{"compound": "tetragonal Ba2 Sb1", "space_group": "I4/mmm", "method": "GGA-PBEsol", "E_f [eV atom⁻¹]": -0.87}
{"compound": "orthorhombic Co2 Fe1 Mn1 Ni4", "space_group": "Pmm2", "system": "uniaxial strain ∥ [100]: -1%", "method": "GGA-PBE", "mean atomic volume [Å3/atom]": 11.2}
{"compound": "B8 FeO", "space_group": "P63/mmc", "method": "r2SCAN meta-GGA", "net magnetization [μB/atom]": 0.00}
{"compound": "rhombohedral Cd1 O6 Sn2 Zn1", "space_group": "R3", "system": "(0001) plane strained biaxially by -2.4%", "method": "PET-OMAD-S (machine-learned potential)", "mean atomic volume [Å3/atom]": 11.9}
{"compound": "InGaSeTe2", "space_group": "R3m", "method": "DFT-LDA", "E_f [eV atom⁻¹]": -0.27}
{"compound": "tetragonal Ba2 Hf1 O6 Pb1", "space_group": "P4/mmm", "method": "MACE-MPA-0 (machine-learned potential)", "E_f [eV atom⁻¹]": -2.68}
{"compound": "cubic In1 Mg4 Y1", "space_group": "F-43m", "method": "PET-OMat-S (machine-learned potential)", "E_f [eV atom⁻¹]": 0.00}
{"compound": "Al2 Ga1 In3 Se6", "system": "freestanding sheet", "method": "HSE06@PBE", "calculated minimum direct band gap [eV]": 2.640}
{"compound": "RuCoAl2", "space_group": "P4/mmm", "system": "-1.6% biaxial strain in the (001) plane", "method": "GGA-PBEsol", "remark": "without LO-TO splitting", "highest-frequency Γ mode without LO–TO splitting [cm⁻¹]": 387}
{"compound": "rhombohedral C2 V1 Zr1", "space_group": "R-3m", "system": "lattice parameters set to ZrTaC₂ values", "method": "MS2", "calculated E_gap [eV]": 0.00}
{"compound": "Y3InN4", "space_group": "Pm-3m", "method": "r2SCAN meta-GGA", "mean atomic volume [Å3/atom]": 14.3}
{"compound": "HfZrSi2O8", "space_group": "I-4m2", "method": "HSE06@PBE", "calculated E_gap [eV]": 6.98}
{"compound": "Hf5GaSn3", "space_group": "P63/mcm", "method": "SCAN", "DOS within ~0.4 eV of EF [states/eV per atom]": 0.530}
{"compound": "triclinic Al1 As2 Ga1", "space_group": "P1", "system": "P1 ordering", "method": "mBJ", "calculated E_gap [eV]": 1.88}
{"compound": "rhombohedral Ga2 In1 O6 Y1", "space_group": "R3", "method": "GGA-PBEsol", "average electron effective mass [m_e]": 0.26}
{"compound": "orthorhombic Ca1 Fe1 O1 S1", "space_group": "Cmc2₁", "system": "-1.5% (001) biaxial strain, out-of-plane dimension fixed", "method": "CHGNet 0.3.0 (machine-learned potential)", "remark": "doubtful: it relaxed to a cell whose proportions differ from the given one's by over 8%", "E(ε) − E(0) [meV/atom]": 2.550, "mean in-plane normal stress in the tension-positive convention [GPa]": -1.484}